Simulation summary

Calculations on a (100)-oriented Cu1 La3 surface in Pnma, #62 (d_slab = 3.5 Å) with HISS (remark: doubtful: it includes the strain energy of another functional's geometry) yield a specific surface energy of 1.0 J m⁻².
With DFT-HSE06, we obtain for a (11-20)-oriented wurtsalt ZnZrN2 surface in P3m1, #156 (d_slab = 9.8 Å) a specific surface energy of 1.5 J m⁻².
With BEEF-vdW, we obtain for a (100)-oriented Nb1 Ta6 surface in C2/m, #12 (d_slab = 5.1 Å) (remark: doubtful: it includes the strain energy of another functional's geometry) a specific surface energy of 2.8 J m⁻².
With SevenNet-0 (machine-learned potential), we obtain for the (100) surface of Sr2In2O5 in C2/m (14.4 Å film) a specific surface energy of 0.5 J m⁻².